First-principles data

formula & space group & case & method & volume per atom [Å³ per atom] \\
\hline
ZrPtNi$_{3}$Pd & Cm & Cm chemical order, 42% hetero-pairs & DFT-r2SCAN & 14 \\